| Compound | Symmetry | Case | Theory | Remark | Result |
|---|---|---|---|---|---|
| MgCd2S3 | I-4m2, no. 119 | - | GGA-PBEsol | - | C33 71.04 GPa; C44 26.10 GPa; VRH Poisson's ratio 0.367; longitudinal wave velocity of the polycrystalline aggregate 4.588 km/s; isotropic aggregate VS 2.099 km/s; elastic-constant Debye temperature TD 244.2 K |
| KHI2 | I4/mcm, no. 140 | (001) plane strained biaxially by -1.5% | PET-OMat-S (machine-learned potential) | - | E(ε) − E(0) 1.402 meV atom⁻¹; average in-plane stress (tensile positive) -0.407 GPa |
| AgCu3Pt2 | P3m1 | - | EAM (force field) | - | volume 13.5 Å³ per atom |
| Mo4Ag | I4/m | - | r²SCAN | - | product of resistivity and electron mean free path along the c direction 8.046 10⁻¹⁶ Ω m² |
| ZrNiCdAl | P-6m2, no. 187 | - | GGA-PBEsol | - | calculated electronic band gap 0.00 eV |
| MgCdSSe | P3m1, no. 156 | - | DD-PBE0 | - | calculated direct band gap 2.573 eV |
| AuAg4Sn | C2/m | - | HSEsol | - | volume 17.7 Å³ per atom |
| Rb2LuScS4 | P2/m | - | GGA-PBEsol | - | direction-averaged hole mass mh (harmonic mean) 0.470 m₀; G_VRH 31.67 GPa; isotropic Young's modulus in the Voigt–Reuss–Hill (VRH) scheme 78.48 GPa; VRH Poisson's ratio 0.239; longitudinal wave velocity of the polycrystalline aggregate 4.572 km/s |
| CaIr2Al3 | P4/mmm, no. 123 | - | HISS | - | bulk elastic modulus 133 GPa |
| ScMoSnN | P6_3mc, no. 186 | - | GGA-PBEsol | - | E_f -0.85 eV atom⁻¹ |
| B2NP | P-4m2, no. 115 | (110) plane strained biaxially by +3% | GGA-PBEsol | without LO-TO splitting | maximum zone-center phonon frequency (no LO-TO splitting) 932 cm-1 |
| NiRhAl2 | P4/mmm, no. 123 | - | GGA-PBEsol | - | E_f -0.84 eV atom⁻¹ |
| CdZn2S2Se | C222, no. 21 | (001) plane strained biaxially by +1.5% | PET-MAD-S 1.6 (machine-learned potential) | without LO-TO splitting | maximum zone-center phonon frequency (no LO-TO splitting) 312 cm-1 |
| LiScNiSi | F-43m, no. 216 | - | rVV10 | - | volume 13.4 Å³ per atom |
| Ga3In2S2 | R-3m, no. 166 | - | GGA-PBEsol | - | bulk elastic modulus 59 GPa |
| Sn2Si7C | R3m, no. 160 | +1.5% biaxial strain in (0001), no Poisson relaxation | OFR2 | - | electronic density of states near the Fermi level (within about 0.2 eV) 0.070 states/eV per atom |
| YTi3 | P6_3/mmc, no. 194 | - | AM05 | - | electronic density of states near the Fermi level (within about 0.2 eV) 1.244 states/eV per atom |
| Fe2Pd4CuPt | Cmmm | at 16 GPa | HSE | - | electronic density of states near the Fermi level (within about 0.2 eV) 0.305 states/eV per atom; electron spin polarization in an energy window around EF -22.10 %; highest spin moment of any atom 3.739 μB |
| KInC2O6 | R-3, no. 148 | (0001) plane strained biaxially by +0.8% | GW (G0W0 from HSE06) | - | calculated direct band gap 7.733 eV |
| Ga2Al2N3As | P3m1, no. 156 | (0001) plane strained biaxially by +1% | LAK | - | electronic density of states near the Fermi level (within about 0.2 eV) 0.077 states/eV per atom |
| NbRuSi | P-6m2, no. 187 | - | r²SCAN | - | volume 14.8 Å³ per atom |
| SrYAl4 | I-4m2, no. 119 | - | HSE | - | electronic density of states near the Fermi level (within about 0.2 eV) 0.536 states/eV per atom |
| Zn3CdSe4 | P-43m, no. 215 | - | SCAN+rVV10 | doubtful: it includes the strain energy of another functional's geometry | energy of mixing ΔE_mix (reference states: ZnSe and CdSe, both in space group F-43m) 14.11 meV atom⁻¹ |
| half-Heusler TaIrGe | - | (110) plane strained biaxially by -2% | rSCAN | - | volume 17.4 Å³ per atom |
| LuTaO4 | I41/a | - | DD-r²SCANH | - | calculated electronic band gap 6.95 eV |
| Zr8LiPdAg2 | I4/mmm, no. 139 | +1.5% shear, axes [100] and [001] | GGA-PBEsol | - | wavenumber of the lowest-lying optical phonon at the Brillouin zone centre (negative if imaginary) 51.32 cm-1 |
| LiBa2AgP2 | P-6m2 | - | HSE | - | calculated electronic band gap 1.15 eV |
| Pt2CuZn5 | I4/mmm, no. 139 | - | MACE-MPA-0 (machine-learned potential) | - | volume 14.1 Å³ per atom |
| Zr2TiAu | P4/mmm, no. 123 | (100) plane strained biaxially by +1.6% | HSE | - | electronic density of states near the Fermi level (within about 0.2 eV) 0.617 states/eV per atom; E(ε) − E(0) 6.365 meV atom⁻¹; average in-plane stress (tensile positive) 3.067 GPa |
| KZn4Sb3 | P4/mmm, no. 123 | - | HSE | - | wavenumber of the lowest-lying optical phonon at the Brillouin zone centre (negative if imaginary) -60.51 cm-1 |
| Li3Zn | P-6m2, no. 187 | - | optB86b-vdW | - | electronic density of states near the Fermi level (within about 0.2 eV) 0.381 states/eV per atom; average Fermi velocity 7.999 10⁵ m/s |
| Ag2HgPbSe2Te2 | Fmm2 | - | r²SCAN | - | calculated electronic band gap 0.00 eV |